Simulation summary

Task: estimate the r2SCAN meta-GGA result for Sr₄Bi₂Se [Pbam, no. 55].
Answer: rigidity modulus 18 GPa and E 44 GPa